Crystal & Symmetry & System & Method & Remark & Result \\
\hline
4H-SiC & P63mc & P on C's site next to interstitial O, 4H polytype, charge 0, spin 1/2, on the quasi-cubic site of C, about C1 symmetry, nucleus: Si with 4 C at 1.88 to 1.90 Å, 2.69 Å from the atom with the most spin & r2SCAN on HSE06 geometries & this charge is never the stable one; probably depends on the cell's size; sensitive to the k-mesh; rough, as it's sensitive to the k-mesh; the isotropic part lacks core polarization & isotropic ²⁹Si hyperfine parameter A$_{iso}$ -27.6 MHz; anisotropic ²⁹Si hyperfine constant b (A∥ = a + 2b) -1.54 MHz \\
amorphous Ga-Zn-O with Ga:Zn = 1:1 & - & Zn atom (bonded to 4 O; 3.44 Å from the defect) at interstitial H (charge -1; as H on metal; nearest metals Zn at 1.7 Å, Zn at 1.7 Å, Ga at 2.6 Å, Ga at 3.0 Å and Zn at 3.4 Å) & HSE06 on r2SCAN geometries & such values missed their lab check; a learned potential made the glass; the structure isn't a minimum in HSE06; usually not the lowest form at this charge & QCC C_Q for Zn-67 21.3 MHz \\